| compound | symmetry | method | result |
|---|---|---|---|
| ZrPdAl | Pnma | DFT-r2SCAN | DOS at E_F 0.65 per eV per atom |
| LaHfNi2 | P4/mmm | DFT-r2SCAN | real permittivity ε′ at 633 nm -0.55; ε_2 at 633 nm 17 |
| Tl2TiBr2Cl4 | C2/m | r2SCAN+rVV10 | average Bader volume of Tl 29.7 Å^3; average Bader volume of Ti 8.4 Å^3; average Bader volume of Br 31.7 Å^3; average Bader volume of Cl 27.7 Å^3 |
| Ba2CuMgMn2F14 | P-1 | r2SCAN+U | m_e* (28° from [101]) 12 mₑ; m_e* (27° from [11−1]) 20 mₑ |
| Zr2FeIr9 | P4/mmm | DFT-r2SCAN | minimum iron–iridium bond distance d_min 2.69 Å; minimum Ir–Ir interatomic distance 2.69 Å; minimum zirconium–iridium bond distance d_min 2.77 Å |
| Y4Pd2Ag | R-3m | DFT-r2SCAN | Drude plasma energy ħΩ_p 3.71 eV; root-mean-square Fermi velocity 4.53 ×10⁵ m/s; ρλ 16.9 ×10⁻¹⁶ Ω m²; min. plasma freq. 3.63 eV; max. plasma freq. 3.86 eV; resistivity–mean free path product along the best axis 15.4 ×10⁻¹⁶ Ω m² |
| Y3Ni4Zn2 | Amm2 | DFT-r2SCAN | imaginary part of the dielectric constant due to interband transitions at 0.5 eV 73; imaginary part of the dielectric constant due to interband transitions at 0.75 eV 48; imaginary part of the dielectric constant due to interband transitions at 1 eV 38; imaginary part of the dielectric constant due to interband transitions at 1.25 eV 33; imaginary part of the dielectric constant due to interband transitions at 1.5 eV 24; imaginary part of the dielectric constant due to interband transitions at 2 eV 19 |
| CuZn2GeSe4 | I-42m | DFT-r2SCAN | magnitude of the Zn quadrupole coupling constant 1.30 MHz; max. NQR freq. (Zn) 0.389 MHz; principal EFG component V_zz at the Ge site -0.91 ×10²¹ V/m²; germanium electric field gradient (EFG) asymmetry parameter 0.00; magnitude of the Ge quadrupole coupling constant 4.33 MHz; max. NQR freq. (Ge) 0.721 MHz |
| RbKNaH3 | P2_1/m | DFT-HSE06 | calculated smallest direct gap 4.27 eV; calculated band gap in the presence of spin-orbit coupling 4.10 eV |
| LaYRu2Si2 | P4mm | DFT-r2SCAN | CIE L* 74; CIE a* -2; b* (CIELAB color) 4; C*_ab 5 |
| BaZn2GaSi | I4mm | DFT-r2SCAN | rigidity modulus 42.3 GPa; elastic modulus (E) 103 GPa; Poisson's ratio 0.22; crystallographic density D_x 5.76 g/cm3; bulk modulus under hydrostatic loading 60.3 GPa; universal elastic anisotropy (A_U) 0.47 |
| K2MgHgI6 | P1 | r2SCAN+rVV10 | V/N 42.8 Å³ per atom |
| Dy2Ni12As7 | P-6 | DFT-r2SCAN | K_0 161 GPa |
| Co4Ni8Cu | C2/m | DFT-r2SCAN | average Bader volume of Co 10.5 Å^3; average Bader volume of Ni 10.8 Å^3; average Bader volume of Cu 10.7 Å^3 |
| CaPbBr4 | P2/m | r2SCAN shifted to the HSE06 gap with spin–orbit coupling | long-wavelength index of refraction 2.03; electronic dielectric constant 4.12; n at 589 nm 2.12; static electronic birefringence 0.098; birefringence at 589 nm 0.114; Abbe coefficient 15 |
| Bi3AsS6 | P2_1/m | r2SCAN+rVV10 | electron effective mass 0.34 mₑ |
| C12H38CuN16O12 | P-1 | r2SCAN+rVV10 | opposite-spin valence band edge below the VBM 0.34 eV; energy separation between the spin-up and spin-down conduction band minima 0.68 eV |
| Y3RhO6 | R-3 | r2SCAN shifted to the HSE06 gap | long-wavelength index of refraction 2.03; electronic dielectric constant 4.13; n at 589 nm 2.08; static electronic birefringence 0.044; birefringence at 589 nm 0.049; Abbe coefficient 31 |
| Cs2RbCdH5 | I4/mcm | DFT-r2SCAN | V/N 24.0 Å³ per atom |
| Sc6Sn2N | Fm-3m | DFT-r2SCAN | elastic stiffness constant C11 120 GPa; elastic stiffness constant C12 70.5 GPa; elastic stiffness constant C44 64.3 GPa |
| Ti4Co4Ge7 | I4/mmm | DFT-r2SCAN | E_form -0.44 eV per atom |
| BaGeS2 | Pmc2_1 | r2SCAN+rVV10 | E_above_hull 119 meV atom⁻¹; cohesive energy (E_coh) 4.51 eV per atom; crystallographic density D_x 4.38 g/cm3 |
| C12H24Br8Fe3N24 | P-3 | DFT-HSE06 | calculated band gap E_g 2.32 eV |
| C6H2NF5 | Cc | r2SCAN+rVV10 | E_above_hull 315 meV atom⁻¹; cohesive energy (E_coh) 5.02 eV per atom; crystallographic density D_x 2.13 g/cm3 |
| LiPtIn2 | Fm-3m | DFT-r2SCAN | Pt 5d PDOS at E_F (states/eV/Pt atom) 0.15; In 5s PDOS at E_F (states/eV/In atom) 0.058; In 5p PDOS at E_F (states/eV/In atom) 0.28 |
| BaY2Mg9 | R-3m | DFT-r2SCAN | minimum Mg–Mg interatomic distance 3.01 Å; minimum yttrium–magnesium bond distance d_min 3.43 Å; minimum barium–magnesium bond distance d_min 3.57 Å |
| Li3GdAt6 | C2 | r2SCAN+rVV10 | V/N 35.9 Å³ per atom |
| CaNiF4 | I4/mcm | r2SCAN+U | net magnetization 0.33 Bohr magnetons per atom |
| C14H12O3 | P-1 | r2SCAN+rVV10 | average Bader volume of C 10.1 Å^3; average Bader volume of H 6.2 Å^3; average Bader volume of O 15.4 Å^3 |
| WPd8 | I4/mmm | DFT-r2SCAN | DOS at E_F with SOC 0.65 per eV per atom |
| Zr6RhAu | Pm-3 | DFT-r2SCAN | E_form -0.34 eV per atom |
| CdAl4O7 | C2/c | DFT-r2SCAN | electron effective mass 0.43 mₑ |